{"compound": "Ba3Cr2S6", "space_group": "R-3c, No. 167", "system": "Sr substitutional on Ba, substitution level 1/12", "method": "r2SCAN", "remark": "not the ground state", "total magnetic moment per cell [μ_B]": 24, "largest on-site spin moment [μ_B]": 2.999}
{"compound": "Ba2V3O9", "space_group": "P2_1, No. 4", "system": "Rh substitutional on vanadium (site 2 of 3), substitution level 1/6", "method": "AM05", "total magnetic moment per cell [μ_B]": 2, "largest on-site spin moment [μ_B]": 0.815}
{"compound": "high-pressure delta-V2O5", "system": "Ru substitutional on vanadium, substitution level 1/8", "method": "r2SCAN", "total magnetic moment per cell [μ_B]": 3}
{"compound": "Al8P7As", "space_group": "Amm2", "system": "neutral P vacancy (site 2 of 5), 32-atom cell", "method": "rMGGAC", "remark": "doubtful", "total magnetic moment per cell [μ_B]": 1}
{"compound": "Cd3Ga2GeO8", "space_group": "Cm, No. 8", "system": "neutral Cd vacancy (site 2 of 3), supercell of 28 atoms", "method": "r2SCAN+D3(BJ)-ATM", "total magnetic moment per cell [μ_B]": 2, "largest on-site spin moment [μ_B]": 0.662}
{"compound": "Cu6SnWSe8", "space_group": "F-43m, No. 216", "system": "Mn substitutional on Cu, substitution level 1/24", "method": "CAM-B3LYP", "total magnetic moment per cell [μ_B]": 4, "largest on-site spin moment [μ_B]": 4.202}
{"compound": "ordered Mg0.25Zn0.75S", "space_group": "P3m1, No. 156", "system": "Bi substitutional on S (site 8 of 8), Bi doping level: 4.17%", "method": "r2SCAN+D4", "total magnetic moment per cell [μ_B]": 1, "largest on-site spin moment [μ_B]": 0.230}
{"compound": "ordered Ga0.625Al0.375P0.375As0.625", "space_group": "P3m1, No. 156", "system": "neutral Ga self-interstitial, supercell of 48 atoms", "method": "r2SCAN", "remark": "doubtful", "total magnetic moment per cell [μ_B]": 0.370, "largest on-site spin moment [μ_B]": 0.029}